Formula; System; Method; Remark; Result
c-In2O3; substitutional Si on the O site (SiO), defect charge +4, off-center Si resembling an interstitial next to a vacancy, scattering by free carriers excluded, 1e20 defects per cm³; PBEsol (partly with r2SCAN force constants) + T-matrix and Boltzmann transport; "the same calculation in r2SCAN missed its lab check on dopants that give free carriers; the defect's scattering is probably a little low"; "reduction of the lattice thermal conductivity at 300 K 54 %; added thermal resistivity at 300 K 91 m K/kW"
amorphous GeSe; reaction Ge-Ge + H2O → Ge-OH + H-Ge of one molecule with one Ge-Ge bond, at one 2.59 Å bond picked for a low transition state and for a low product, with the attacked Ge bonded to 2 Se and 1 Ge, and the leaving Ge to 3 Se and 1 Ge at angles of 107°, 116° and 122° to the bond, in the product; r2SCAN+rVV10; a learned potential made the glass; "distance from the attacked Ge to the leaving Ge 4.99 Å; distance from the attacked Ge to the molecule's O 1.83 Å; distance from the molecule's O to the transferred H 3.43 Å; distance from the leaving Ge to the transferred H 1.53 Å"
silicon (100) surface (2×1) whose dimers each carry one hydrogen atom and one OH group, with all the groups on the same side of the row; "O atom (in C4H12O4Ti; bonded to C and Ti; one of 2 alike) of reacted Ti(OMe)4 (turned into C4H13O5Ti (with OH from the slab, on Si)), coverage 0.85 × 10¹⁴ cm⁻²"; HSE06 ΔSCF on r2SCAN+rVV10 geometries; "its lab check passed, but had no case like this; the surface is metastable, as it has a lower form; other products may be lower"; core-level O 1s binding energy (from the vacuum level of the adsorbate-free surface, calibrated to one measured line) 536.23 eV
zinc-blende GaP; P antisite on the Ga site (PGa), total magnetic moment 1 μB for q = +1 and 0 μB for q = 0; DFT-HSE06; "from an extrapolated curve; such values missed their lab check"; relaxation energy (charge +1, from the geometry of charge 0) 1.42 eV